Q: What does r2SCAN+rVV10 on rescaled r2SCAN geometries give for interstitial oxygen diffusion in nickel monosilicide in Pnma, no. 62 (remark: not checked against measurements)?
A: The migration barrier for diffusion along [010] (without zero-point energy) is 0.51 eV and the migration barrier for diffusion along [010] (with zero-point energy from r2SCAN) is 0.48 eV.